With r2SCAN+SOC, we obtain for CoNi2Cu2 [P-3m1] a total spin magnetisation (μ₀M_spin) of 0.68 T.

Calculations on V6AlSb [Pm-3] with r2SCAN+SOC yield a total spin magnetisation (μ₀M_spin) of 0.18 T.

With r2SCAN+SOC, we obtain for TiFe2B2 [I4/mmm] a total spin magnetisation (μ₀M_spin) of 0.93 T.

With r2SCAN+SOC, we obtain for Y2MgVO6 [R-3] a total spin magnetisation (μ₀M_spin) of 0.11 T.

With r2SCAN+SOC, we obtain for Cu6FeGeSe8 [F-43m] a total spin magnetisation (μ₀M_spin) of 0.10 T.

Calculations on TiVF6 [Fm-3m] with r2SCAN+SOC yield a total spin magnetisation (μ₀M_spin) of 0.29 T.

With r2SCAN+SOC, we obtain for ScCrNi4 [F-43m] a total spin magnetisation (μ₀M_spin) of 0.87 T.

With r2SCAN+SOC, we obtain for K4ReO5 [I4] a total spin magnetisation (μ₀M_spin) of 0.07 T.

Calculations on HfCrRuGa [F-43m] with r2SCAN+SOC yield a total spin magnetisation (μ₀M_spin) of 0.57 T.

With r2SCAN+SOC, we obtain for Cs2NaTi3F12 [R-3m] a total spin magnetisation (μ₀M_spin) of 0.11 T.

With r2SCAN+SOC, we obtain for CrV2O7 [Pa-3] a total spin magnetisation (μ₀M_spin) of 0.16 T.

With r2SCAN+SOC, we obtain for TiMnIr2 [Fm-3m] a total spin magnetisation (μ₀M_spin) of 1.00 T.

With r2SCAN+SOC, we obtain for L12 Pd3Pt a total spin magnetisation (μ₀M_spin) of 0.33 T.

Calculations on Mn2Ni9In [P4/mmm] with r2SCAN+SOC yield a total spin magnetisation (μ₀M_spin) of 0.99 T.

With r2SCAN+SOC, we obtain for ScZrCoCu [F-43m] a total spin magnetisation (μ₀M_spin) of 0.07 T.

With r2SCAN+SOC, we obtain for CuMn2S4 [Fd-3m] a total spin magnetisation (μ₀M_spin) of 0.67 T.

With r2SCAN+SOC, we obtain for TaWFe4 [F-43m] a total spin magnetisation (μ₀M_spin) of 1.41 T.

With r2SCAN+SOC, we obtain for Mn17Fe12 [I-43m] a total spin magnetisation (μ₀M_spin) of 0.18 T.

Calculations on FrCrN2 [Fd-3m] with r2SCAN+SOC yield a total spin magnetisation (μ₀M_spin) of 0.16 T.

Calculations on Mn2TiGa [Fm-3m] with r2SCAN+SOC yield a total spin magnetisation (μ₀M_spin) of 0.97 T.

Calculations on MgFeGe [P4/nmm] with r2SCAN+SOC yield a total spin magnetisation (μ₀M_spin) of 0.61 T.

With r2SCAN+SOC, we obtain for LiCr5Te8 [F-43m] a total spin magnetisation (μ₀M_spin) of 0.47 T.

With r2SCAN+SOC, we obtain for Fe7Ni5 [Cmmm] a total spin magnetisation (μ₀M_spin) of 2.03 T.

Calculations on Co21Al2B6 [Fm-3m] with r2SCAN+SOC yield a total spin magnetisation (μ₀M_spin) of 1.09 T.

Calculations on V6GeSi [Pm-3] with r2SCAN+SOC yield a total spin magnetisation (μ₀M_spin) of 0.15 T.

Calculations on Ra2CrH6 [Fm-3m] with r2SCAN+SOC yield a total spin magnetisation (μ₀M_spin) of 0.25 T.

With r2SCAN+SOC, we obtain for Ti3VIr [Pm-3m] a total spin magnetisation (μ₀M_spin) of 0.19 T.

Calculations on VCrMn2 [Fm-3m] with r2SCAN+SOC yield a total spin magnetisation (μ₀M_spin) of 0.21 T.

With r2SCAN+SOC, we obtain for FeCu4Zn5 [P4/mmm] a total spin magnetisation (μ₀M_spin) of 0.25 T.

With r2SCAN+SOC, we obtain for Cs2NaGdBr6 [Fm-3m] a total spin magnetisation (μ₀M_spin) of 0.23 T.